Formula & Space group & Functional & Result & observed \\
\hline
BaPb3 & R-3m & r²SCAN & ρ_calc 9.20 g cm⁻³; decomposition energy (negative if stable) 7 meV/atom; cohesive energy (E_coh) 3.12 eV atom⁻¹; DOS at the Fermi level 0.49 per eV per atom & density = 9.62 g/cm³ (Mg3In type, single crystal, X-ray density, single-crystal X-ray diffraction) \\
La3MgO (lanthanum magnesium oxide) & Pm-3m, #221 & r2SCAN+rVV10 & ρ_calc 5.72 g cm⁻³; decomposition energy (negative if stable) -32 meV/atom; cohesive energy (E_coh) 4.80 eV atom⁻¹; DOS at the Fermi level 0.70 per eV per atom & - \\
LiN (lithium nitride) & Immm, #71 & MS2 & ρ_calc 1.95 g cm⁻³; DOS at the Fermi level 0.19 per eV per atom & - \\
Cu3HfTe4 (copper hafnium telluride) & P-43m, #215 & rev-vdW-DF2 & ρ_calc 6.98 g cm⁻³; decomposition energy (negative if stable) 41 meV/atom; DOS at the Fermi level 0.72 per eV per atom & - \\
ilmenite-type magnesium metagermanate & R-3, #148 & r2SCAN+rVV10 & ρ_calc 5.00 g cm⁻³; cohesive energy (E_coh) 5.29 eV atom⁻¹ & density = 4.97 g/cm³ (ilmenite) \\
Ca2IrO5 (calcium iridium oxide) & Pnma, #62 & r²SCAN & ρ_calc 5.84 g cm⁻³; decomposition energy (negative if stable) 63 meV/atom; cohesive energy (E_coh) 5.22 eV atom⁻¹ & - \\
SbCl2F & P21/c, #14 & r²SCAN & ρ_calc 3.34 g cm⁻³; decomposition energy (negative if stable) 15 meV/atom; cohesive energy (E_coh) 3.01 eV atom⁻¹ & - \\
Dy12Ge5S28 & P1, #1 & HSE06 & ρ_calc 5.56 g cm⁻³; decomposition energy (negative if stable) 27 meV/atom & Dy6Ge2.5S14 (alloy, hexagonal, Dy6Ge2.5S14 type, P63): density = 5.59 g/cm³ (X-ray density) \\